Calculated properties

DFT (PBE) run on Mn2CoO3 (Immm) finished: electronic DOS in a window of about ±0.2 eV centered on the Fermi energy = 0.557 states/eV per atom, spin polarization near the Fermi level = 9.44 %, highest spin magnetic moment among all atomic sites = 4.171 μ_B
DFT (PBEsol) run on La4Sb3 (I-43d) finished: electronic DOS in a window of about ±0.4 eV centered on the Fermi energy = 0.908 states/eV per atom
DFT-LDA run on InAlPSb (Pmm2), neutral Sb vacancy, 32-atom cell, from the pure elements (remark: doubtful: it includes the strain energy of another functional's geometry) finished: defect formation energy = 2.4 eV
rigid-ion Morse (force field) run on alpha-PbO2-type SnO2 (Pbcn), (001)-oriented surface, slab thickness = 7.9 Å finished: γ_surf = 2.0 J m-2
DFT-LDA run on GeCrTe3 (R-3), sheet, 2 layers finished: calculated bandgap = 0.2 eV [measured: bulk GeCrTe3 (R-3): band gap = 0.6 eV (indirect, approximate)]
DFT (PBEsol) run on Zn2SSe (R3m), As substituting for Se, 1 in 7 finished: cell parameter a = 3.865 Å, lattice parameter c = 19.19 Å, average distance from the dopant site to its 4 nearest neighbors = 2.374 Å, ΔV_atom/V_atom = -0.150 %
DFT (PBEsol) run on CsCl-type CoSi (Pm-3m), Pt substituting for Co, 25% Pt finished: net μ_spin per cell = 0.871 μ_B, highest spin magnetic moment among all atomic sites = 0.281 μ_B
vdW-DF2 run on W2MoS3Se3 (Cm), sheet, layer count 2 (remark: doubtful) finished: ionization potential (IP) = 5.6 eV
PET-MAD-S 1.6 (machine-learned potential) run on Ga2SiTe (P3m1) finished: volume per atom = 26 Å³ per atom
HSE06@PBE run on hexagonal La2O3 (P-3m1), (11-20) surface, 5.9 Å film finished: electron affinity (EA) = 1.0 eV [measured: La2O3 (P-3m1): electron affinity = 1.9 eV]
DFT (PBE) run on Au2S3 (Fdd2), (010) surface, 7.2 Å film finished: γ_surf = 0.3 J m-2
DFT (PBE) run on RbNaTiF6 (F-43m) finished: volume per atom = 17 Å³ per atom
BLYP run on Li6VCl8 Suzuki phase finished: highest spin magnetic moment among all atomic sites = 2.437 μ_B
HSE06@PBE run on InGaAlAs3 (Imm2), (100)-oriented surface, slab thickness = 4.1 Å finished: electron affinity (EA) = 3.4 eV
SevenNet-0+D3(BJ) (machine-learned potential) run on Sn3GeSSe7 (Pm), sheet, 1-layer finished: cleavage energy = 0.3 J m-2
DFT (PBEsol) run on K2MgH4 (I4/mmm), Ca replacing K, +3.6% biaxial strain in the (001) plane, 1/18 doping (remark: doubtful) finished: net μ_spin per cell = 0.121 μ_B, highest spin magnetic moment among all atomic sites = 0.003 μ_B
PET-OMat-S (machine-learned potential) run on Pd2Ni3 (C2/m) finished: arithmetic mean of the Voigt and Reuss shear moduli = 61.40 GPa, aggregate Young's modulus Y (VRH) = 165.6 GPa, ν_H = 0.348, speed of sound (longitudinal, polycrystalline) = 5.096 km s⁻¹, polycrystalline transverse sound velocity = 2.459 km s⁻¹, Debye characteristic temperature from elastic data = 352.5 K
r2SCAN meta-GGA run on Sc2AlN3 (P-3m1), neutral Al monovacancy, supercell size: 48 atoms, reference: pure elements (remark: doubtful: it includes the strain energy of another functional's geometry) finished: defect formation energy = 8.5 eV
PBE+D3(BJ) run on Tl3Ag (Fm-3m) finished: E_form = 0.2 eV per atom
rev-vdW-DF2 run on SnPtSe4 (C2/m), sheet, 1-layer finished: electron affinity (EA) = 4.9 eV
DFT (PBE) run on HfZr3O8 (C2/m) finished: volume per atom = 13 Å³ per atom
DFT (PBE) run on CdHg4Se4Te (Imm2) finished: cell parameter a = 4.488 Å, length of lattice vector b = 4.490 Å, lattice parameter c = 31.46 Å, D_calc = 7.114 g/cc, nearest-neighbor distance averaged over all atoms = 2.726 Å, minimum atomic pair distance r_min = 2.698 Å
DFT (PBEsol) run on Ge3Si3N8 (Imm2) finished: calculated bandgap = 2.0 eV
HSE06@PBE run on CdHgZnTe3, (010) film, thickness ≈ 9 Å, indexed as {100} in the underlying tetragonal cell, S substituted for the outermost Te finished: calculated E_g^dir = 1.241 eV
rev-vdW-DF2 run on B2CSe (R3m), sheet, 1-layer (remark: doubtful) finished: ionization potential (IP) = 4.5 eV
DFT (PBEsol) run on Fe3Co2 (I4/mmm), (001)-oriented surface, slab thickness = 14.1 Å finished: γ_surf = 2.9 J m-2
DFT-LDA run on Ta2O5 (Cmmm), Nb replacing Ta, on 1 of 8 sublattice sites finished: cell parameter a = 3.819 Å, length of lattice vector b = 12.95 Å, lattice parameter c = 3.846 Å, average distance from the dopant site to its 6 nearest neighbors = 1.981 Å, ΔV_atom/V_atom = -0.086 %
DFT-LDA run on 3R-NbS2 (R3m), sheet, 1 layer finished: E_vac − E_F = 6.3 eV
AM05 run on In3AlGa2N6 (P31m) finished: calculated bandgap = 0.7 eV
MACE-MPA-0+D3(BJ) (machine-learned potential) run on Mg5CdSeTe5 (Cm) finished: compression modulus = 40 GPa
optB88-vdW run on Ti3CrN4 (C2/m), (010)-oriented surface, slab thickness = 4.4 Å finished: calculated bandgap = 0.0 eV
PET-OMAD-S+D3(BJ) (machine-learned potential) run on Bi2Sb2Se3Te3 (Cm) finished: compression modulus = 45 GPa